First-principles data

HISS predicts that PdCu5 in P-62m has a density of states within about 0.2 eV of the Fermi energy of 0.233 states/eV per atom. r²SCAN gives lead(II) zirconate in R-3c (applied [1-100]–[0001] shear of +3%) a reciprocal of the direction-averaged inverse hole effective mass of 0.783 m_0, a median photon energy hν for optical transitions of 6.588 eV, an E$_{strain}$ of 1.148 meV per atom and a shear component of the stress tensor of 1.506 GPa.